DFT results

SnMnCu2Te2S2 in No. 5 by DFT (r2SCAN) → electron DOS mass m_de 0.17 m_e, N_c at 300 K 1.8e+18 cm^-3, energy offset of the next same-spin conduction band 0.92 eV, hole eff. mass 0.80 m_e, density of states effective mass of holes 1.2 m_e, N_v at 300 K 3.2e+19 cm^-3
Zn3Ni12Ti in No. 123 by DFT (r2SCAN) → mean Bader charge on titanium atoms 1.45 e, mean Bader charge on nickel atoms -0.20 e, mean Bader charge on zinc atoms 0.31 e
Al4Ga2PdCa in No. 123 by DFT (r2SCAN) → average volume per atom 18.6 Å³ per atom
ordered Sr0.5Ca0.5F2 in No. 166 by r2SCAN shifted to the HSE06 gap → absorption threshold for vertical transitions at α = 1 μm⁻¹ 9.26 eV, theoretical optical absorption onset relative to E_g 0.22 eV, absorption threshold for vertical transitions at α = 10 μm⁻¹ 9.98 eV, direct contribution to the absorption coefficient at 589 nm 0.00 per μm, maximum theoretical PV efficiency for a 0.5-micrometer-thick absorber (direct absorption only) 0.0 %
ordered FeGe0.5Si0.5 in No. 123 by DFT (r2SCAN) → mean Bader charge on iron atoms -0.29 e, mean Bader charge on germanium atoms 0.13 e, mean Bader charge on silicon atoms 0.45 e
Pb2CdO2I2 in C2/m by hybrid DFT (HSE06) → theoretical direct gap E_g^dir 3.23 eV, theoretical E_g^SOC 2.75 eV, theoretical smallest direct gap including spin–orbit coupling (SOC) 2.92 eV
Pt3PdY2Ge4 in No. 115 by DFT (r2SCAN) → Pt–Ge nearest-neighbor distance 2.43 Å, Pd–Ge nearest-neighbor distance 2.52 Å, Y–Ge nearest-neighbor distance 3.25 Å
Cu2Ba3Ge4 in No. 12 by DFT (r2SCAN) → Im ε_inter at ħω = 3 eV 11, Im ε_inter at ħω = 5 eV 7.2
Zn4Ni5Mo in No. 123 by DFT (r2SCAN) → average atomic basin volume of molybdenum from Bader analysis 13.8 Å3, average atomic basin volume of nickel from Bader analysis 12.0 Å3, average atomic basin volume of zinc from Bader analysis 11.1 Å3
Ni3LiSi in No. 63 by DFT (r2SCAN) → ρλ figure of merit along the worst transport axis 12.6 ×10⁻¹⁶ Ω m²
TlPd2 in No. 62 by DFT (r2SCAN) → K_0 129 GPa
Sn3Ce in No. 221 by DFT (r2SCAN) → L* value 87, CIELAB a* -1, CIE b* 4, CIE 1976 a,b chroma 4